First-principles data

With optB86b-vdW on r2SCAN geometries, we obtain for Al migration by the vacancy mechanism in MoP (space group P-6m2) (on Mo's site, paired with a vacancy of Mo, rich limits set by the pure elements or spontaneous vacancies, ignoring other compounds) (remark: the same calculation in r2SCAN missed its lab check; a structure wasn't relaxed in its final electronic state; a saddle isn't fully relaxed; diffusion in real samples may be far faster) a diffusion activation energy at the equilibrium vacancy concentration under Mo-rich conditions of 5.87 eV and a diffusion activation energy at the equilibrium vacancy concentration under P-rich conditions of 4.50 eV.

With RPBE on r2SCAN geometries, we obtain for vacancy-assisted titanium migration in TaSi2 (space group P6_222, No. 180) (on Ta's site, paired with a vacancy of Ta, rich limits set by the pure elements or spontaneous vacancies, ignoring other compounds) (remark: the same calculation in r2SCAN missed its lab check; an upper bound; diffusion in real samples may be far faster) a diffusion activation energy at the equilibrium vacancy concentration under Ta-rich conditions of 8.28 eV and a diffusion activation energy at the equilibrium vacancy concentration under Si-rich conditions of 6.94 eV.

With optB86b-vdW on r2SCAN geometries, we obtain for vacancy-assisted tungsten migration in TiC (space group Fm-3m, No. 225) (on Ti's site, paired with a vacancy of Ti, rich limits set by the pure elements or spontaneous vacancies, ignoring other compounds) (remark: the same calculation in r2SCAN missed its lab check; a lower, disordered structure isn't counted; a lower path may be missing; diffusion in real samples may be far faster) a diffusion activation energy at the equilibrium vacancy concentration under Ti-rich conditions of 10.59 eV and a diffusion activation energy at the equilibrium vacancy concentration under C-rich conditions of 9.72 eV.

With PBEsol on r2SCAN geometries, we obtain for vacancy-assisted copper migration in Ti2N (space group P4_2/mnm, No. 136) (on Ti's site, paired with a vacancy of Ti, rich limits set by the pure elements or spontaneous vacancies, ignoring other compounds) (remark: the same calculation in r2SCAN missed its lab check; diffusion in real samples may be far faster) a diffusion activation energy at the equilibrium vacancy concentration under Ti-rich conditions of 6.00 eV and a diffusion activation energy at the equilibrium vacancy concentration under N-rich conditions of 3.79 eV.